Calculated properties

With DFT (r2SCAN), we obtain for Ca2ScRuO6 in #14 a C44 of 95.6 GPa, a C55 of 80.0 GPa, a C66 of 104 GPa, a C15 of -2.4 GPa, a C25 of 1.5 GPa and a C35 of -1.3 GPa.

With r2SCAN+U, we obtain for CoV3(PO4)4 in #1 a C11 of 114 GPa, a C12 of 10.6 GPa, a C13 of 32.3 GPa, a C22 of 164 GPa, a C23 of 1.9 GPa and a C33 of 129 GPa.

With DFT (r2SCAN), we obtain for Pd2PtCu2Au2 in #12 a C44 of 65.6 GPa, a C55 of 40.8 GPa, a C66 of 68.9 GPa, a C15 of -12.1 GPa, a C25 of -6.5 GPa and a C35 of 20.0 GPa.

Calculations on MgFeAl4 in Pmma with DFT (r2SCAN) yield a C11 of 198 GPa, a C12 of 67.9 GPa, a C13 of 37.8 GPa, a C22 of 76.8 GPa, a C23 of 74.5 GPa and a C33 of 165 GPa.

With DFT (r2SCAN), we obtain for Y2ScCBi in #123 a C11 of 165 GPa, a C12 of 30.8 GPa, a C13 of 47.8 GPa, a C33 of 183 GPa, a C44 of 55.3 GPa and a C66 of 42.7 GPa.

With DFT (r2SCAN), we obtain for RuRh5B4 in #12 a C11 of 382 GPa, a C12 of 229 GPa, a C13 of 157 GPa, a C22 of 342 GPa, a C23 of 169 GPa and a C33 of 530 GPa.

With DFT (r2SCAN), we obtain for Sc2Pt2In3Ge in #8 a C11 of 197 GPa, a C12 of 69.3 GPa, a C13 of 78.5 GPa, a C22 of 172 GPa, a C23 of 110 GPa and a C33 of 131 GPa.

Calculations on YRu2Al2B in #123 with DFT (r2SCAN) yield a C11 of 371 GPa, a C12 of 91.4 GPa, a C13 of 55.9 GPa, a C33 of 268 GPa, a C44 of 70.2 GPa and a C66 of 116 GPa.